- Langmuir–Hinshelwood step Al(CH3)3* + MoO2F2* → Al(CH3)3F* + MoO2F* on Mo(110): RPBE//rev-vdW-DF2 (remark: only an estimate, as no saddle converged; further bonds break past the saddle) activation barrier from reactants adsorbed at infinite separation 0.76 eV
- HCOOH + F → HCOO + HF reaction with all species adsorbed on Ir(111): optB88-vdW//rev-vdW-DF2 (remark: the same calculation in rev-vdW-DF2 missed its lab check; a lower minimum lies just before the saddle; the top lies below the separated reactants or products) activation barrier from reactants adsorbed at infinite separation -0.20 eV
- reaction Ru(Me-amd)2(CO)2* + O* → Ru(Me-amd)2(CO)* + CO2* on Ru(10-11), Me-amd: N,N'-dimethylacetamidinate: r2SCAN+rVV10//rev-vdW-DF2 (remark: the same calculation in rev-vdW-DF2 missed its lab check; only an estimate, as no saddle converged) activation barrier from reactants adsorbed at infinite separation 1.81 eV
- H transfer from adsorbed CH3OH to adsorbed acac, giving Hacac* + CH3O*, on Rh(211), Hacac: acetylacetone (enol), acac: acetylacetonate: r2SCAN+rVV10//rev-vdW-DF2 (remark: the same calculation in rev-vdW-DF2 missed its lab check; the slab's lower magnetic state isn't used) activation barrier from reactants adsorbed at infinite separation 0.33 eV